First-principles data

Task: estimate the r²SCAN result for Pt12Si5 (P4/n).
Answer: formation energy per atom -0.6 eV/atom

Task: estimate the r²SCAN result for CaSc2O (R-3m).
Answer: theoretical density 3.01 g/cc, energy above the lowest-energy combination of other phases 223 meV per atom, atomisation energy per atom 4.64 eV/atom and DOS at the Fermi level 0.36 per eV per atom

Task: estimate the GGA-PBEsol result for Ca4AuGa3 (Pmm2).
Answer: calculated bandgap 0.0 eV

Task: estimate the r²SCAN result for BaNiN (Pnma).
Answer: theoretical density 5.86 g/cc, energy above the lowest-energy combination of other phases -46 meV per atom, atomisation energy per atom 4.42 eV/atom and DOS at the Fermi level 0.12 per eV per atom

Task: estimate the r²SCAN result for the (100) YSb3S6 surface (P21/m) (remark: perhaps lowered by a distortion).
Answer: E_surf 0.1 J/m^2

Task: estimate the r²SCAN result for the (210) half-Heusler ScPdBi surface.
Answer: E_surf 1.2 J/m^2

Q: What does r2SCAN+U+rVV10 give for Fe2(C2O4)(HPO4)2·2H2O (P-1)?
A: The maximum on-site magnetic moment is 3.98 μ_B, the μ_0M_s is 0.00 T and the energy of the lowest non-ferromagnetic order relative to the ferromagnetic state is -14 meV per magnetic atom.

Q: What does the RPA on the bulk modulus (on r2SCAN's orbitals) give for Bi2O2Te (I4/mmm)?
A: The bulk modulus in the random-phase approximation is 84.2 GPa.